Experimentally, FeCo (Pm-3m) has a saturation moment per atom of 2.5 μB (0 K). We ran DFT-PBEsol on FeCo (R3̄m) and found that its net magnetization is 2.01 Bohr magnetons per atom.